First-principles data

Task: estimate the HSE06 hybrid DFT result for LuGdCaO$_{4}$ (space group Pnma, #62).
Answer: calculated band gap E$_{g}$ 4.5 eV

Task: estimate the r2SCAN meta-GGA result for Sc$_{35}$GeN$_{32}$ (space group P4/mmm, #123).
Answer: calculated band gap E$_{g}$ 0.0 eV

Task: estimate the HSE06 hybrid DFT result for Bi$_{2}$Sr$_{3}$O$_{6}$ (space group R$\bar{3}$, #148).
Answer: calculated band gap E$_{g}$ 3.9 eV

Q: What does HSE06 hybrid DFT give for Ge$_{18}$AsN$_{23}$ (space group Pm, #6)?
A: The calculated band gap E$_{g}$ is 3.3 eV.

Q: What does HSE06 hybrid DFT give for ordered Ga$_{0.5}$Al$_{0.5}$F$_{3}$ (space group R$\bar{3}$, #148)?
A: The calculated band gap E$_{g}$ is 8.9 eV.

Q: What does r2SCAN meta-GGA give for Cr$_{11}$Se$_{18}$ (space group P2/m, #10)?
A: The calculated band gap E$_{g}$ is 0.0 eV.

Q: What does r2SCAN meta-GGA give for RuPtSrKO$_{6}$ (space group P2$_{1}$/m, #11)?
A: The calculated band gap E$_{g}$ is 1.0 eV.

Task: estimate the r2SCAN meta-GGA result for MgGdBO$_{4}$ (space group Pnma, #62).
Answer: calculated band gap E$_{g}$ 4.7 eV

Task: estimate the HSE06 hybrid DFT result for MoGaSr$_{2}$O$_{5}$N (space group Cc, #9).
Answer: calculated band gap E$_{g}$ 4.1 eV

Q: What does r2SCAN meta-GGA give for Cu$_{4}$BaSe$_{3}$ (space group Cmcm, #63)?
A: The calculated band gap E$_{g}$ is 0.1 eV.

Q: What does HSE06 hybrid DFT give for Ru2ZrSn (space group Fm-3m)?
A: The calculated band gap E$_{g}$ is 0.5 eV.

Q: What does HSE06 hybrid DFT give for TlBa22BiTh8S56 (space group Cm)?
A: The calculated band gap E$_{g}$ is 2.3 eV.

Task: estimate the r2SCAN+rVV10 result for ordered Hg$_{0.125}$Cd$_{0.875}$Te (space group F$\bar{4}$3m, #216).
Answer: calculated band gap E$_{g}$ 0.9 eV

Q: What does HSE06 hybrid DFT give for B1 TlCl?
A: The calculated band gap E$_{g}$ is 3.0 eV.
As measured, TlCl (cubic, Pm-3m) has a band gap of 3.2 eV.

Task: estimate the r2SCAN+rVV10 result for Al$_{3}$Li$_{2}$NaSb$_{2}$Te$_{2}$Br$_{2}$ (space group Pmc2$_{1}$, #26).
Answer: calculated band gap E$_{g}$ 1.7 eV

Task: estimate the HSE06 hybrid DFT result for Sc$_{6}$SeO$_{12}$ (space group R$\bar{3}$, #148).
Answer: calculated band gap E$_{g}$ 4.5 eV